[r²SCAN] Nb electrode on amorphous HfSiO4 (remark: a learned potential made the glass; this method failed a lab check: effective work function on HfO₂): effective work function (EWF) = 4.014 eV
[r2SCAN+rVV10 with HSE06 band edges] monolayer SnS on Al(110) (remark: this method failed a lab check: a barrier's change between two contacts, against spectra): n-SBH = 0.74 eV, p-SBH = 1.398 eV
[r2SCAN with HSE06 band edges] RhIn/ZnO(0001) (remark: this method failed its lab check): n-SBH = -0.12 eV, p-SBH = 2.62 eV
[r2SCAN with HSE06 band edges] Sc2Pt/Ge(111) (remark: this method failed its lab check): n-SBH = 0.38 eV, p-SBH = 0.27 eV
[r2SCAN+rVV10 with HSE06 band edges] I41/amd Mg2NF(001) on Cmc21 BaMgF4(010): VBO (Mg2NF − BaMgF4) = 5.34 eV, CBO (Mg2NF − BaMgF4) = -0.45 eV
[r2SCAN+rVV10] TiO2(101) [P42/mnm] on rhombohedral InGaZnO4(11-20): interface separation energy = 1.18 J/m², closest atomic contact across the interface = 1.78 Å, interface dipole potential step ΔV = 0.91 eV
[r²SCAN] TaPd2/GaAs(001): interfacial energy σ = 0.81 J/m²
[r2SCAN with HSE06 band edges] Pt/Ga2AsP(110) (remark: this method failed a lab check: a barrier's change between two contacts on one III–V crystal; this method failed a lab check: a barrier's change between two nitrides or other such compounds on Si or Ge): n-SBH = 1.17 eV, p-SBH = 0.64 eV